Computed values

| Formula | Symmetry | Theory | Result |
|---|---|---|---|
| CaB2C2 | I4/mcm | HSE06 | calculated least direct gap 1.66 eV |
| tetragonal AgCuZnSiTe4 | I-4 | HSE06 | calculated least direct gap 1.64 eV; calculated band gap with spin-orbit coupling 1.43 eV; density 5.66 g/cm³; energy above competing phases -14 meV/atom |